formula	system	functional	remark	free-surface segregation energy from its most stable form, off the lattice sites beside an empty Co site, in bulk CoSi2 (negative if bound) (solute on the TaN fracture surface) [eV]
Si-terminated CoSi2(111)/Ta-terminated TaN(0001) (WC type) coincidence interface with Mg on the Co site	solute coverage 1 atom per 0.86 nm², 7:12 coincidence cell, 10.9° rotation, TaN strained -2.2% and -2.2%	r²SCAN	not checked against measurements; an idealized interface, with no sites tried inside the TaN; the conductor would break within itself first	-2.72